With MACE-MPA-0 (machine-learned potential), we obtain for Ti$_3$VS$_8$ (Immm, orthorhombic) (remark: doubtful: the cell and its end members may not have kept one structure) a TiS$_2$–VS$_2$ mixing energy (P42/mnm endmembers as reference) of 14.40 meV per atom.

With r2SCAN, we obtain for PtSnTe (Pca2$_1$, orthorhombic) a lattice parameter a of 6.541 Å, a cell length b of 6.569 Å, a c-axis lattice parameter of 6.526 Å, a density ρ of 10.46 g/cm^3, a ⟨d$_{NN}$⟩ of 2.696 Å and a min. internuclear distance of 2.679 Å.

Calculations on a neutral gallium antisite on the aluminum site in ordered In$_{0.5}$Ga$_{0.25}$Al$_{0.25}$As (R3m, rhombohedral) (periodic cell with 32 atoms) with LAK yield a calculated max. energy gap near E$_F$ of 0.748 eV and a calculated E$_{LUMO}$ − E$_{HOMO}$ of 0.748 eV.

Calculations on the (0 0 1) surface plane of ZrGe$_3$ (Cmcm, orthorhombic) (slab thickness = 7.6 Å) with r2SCAN+SOC yield a WF of 4.36 eV.